Calculated properties

Task: estimate the MACE-MPA-0 (machine-learned potential) result for VNb3 (space group P4/mmm).
Answer: lowest optical phonon frequency at Γ (imaginary shown as negative) 137.7 cm⁻¹

Q: What does DFT-PBEsol give for Sr2SnGaSi (space group Pm)?
A: The lowest optical phonon frequency at Γ (imaginary shown as negative) is 78.14 cm⁻¹.

Q: What does DFT-PBEsol give for tetragonal cadmium diarsenide (space group I4_122) (pressure: 4.5 GPa)?
A: The lowest optical phonon frequency at Γ (imaginary shown as negative) is 39.97 cm⁻¹.

Q: What does MACE-MPA-0 (machine-learned potential) give for tetragonal ZrInGa2 (space group I-4m2)?
A: The lowest optical phonon frequency at Γ (imaginary shown as negative) is 78.56 cm⁻¹.

Task: estimate the PET-OMAD-S (machine-learned potential) result for trigonal InGa3N3As (space group P3m1) (in the unit cell of InAl3N3As).
Answer: lowest optical phonon frequency at Γ (imaginary shown as negative) 53.16 cm⁻¹

Q: What does DFT-r2SCAN give for orthorhombic ZnHgS2 (space group Pmn2_1) (+1.5% biaxial (001) strain at constant perpendicular cell length)?
A: The lowest optical phonon frequency at Γ (imaginary shown as negative) is 19.92 cm⁻¹.

Task: estimate the DFT-PBEsol result for orthorhombic strontium hexafluorozirconate (space group Cmme).
Answer: lowest optical phonon frequency at Γ (imaginary shown as negative) 23.79 cm⁻¹, average high-frequency dielectric constant 2.541 and direction-averaged n(0) 1.594

Task: estimate the PET-OMat-S (machine-learned potential) result for monoclinic Sc2NbVO7 (space group Cm).
Answer: lowest optical phonon frequency at Γ (imaginary shown as negative) 85.46 cm⁻¹

Q: What does SOGGA11 give for cubic YZrSn4 (space group F-43m)?
A: The lowest optical phonon frequency at Γ (imaginary shown as negative) is -66.13 cm⁻¹.

Q: What does PET-OMat-S (machine-learned potential) give for tetragonal MoCr7 (space group I4/mmm)?
A: The lowest optical phonon frequency at Γ (imaginary shown as negative) is 173.3 cm⁻¹.

Task: estimate the DFT-PBEsol result for cubic BaSrCdMoO6 (space group F-43m) (in the unit cell of BaSrZnMoO6).
Answer: lowest optical phonon frequency at Γ (imaginary shown as negative) -199.5 cm⁻¹, average high-frequency dielectric constant 5.215, direction-averaged n(0) 2.284 and double refraction (ne − no) 0.000

Q: What does PET-OMat-S (machine-learned potential) give for orthorhombic Ti4Co3Cu (space group Pmmm) (shear strain of +4.5% between the [100] and [010] directions)?
A: The lowest optical phonon frequency at Γ (imaginary shown as negative) is -33.35 cm⁻¹.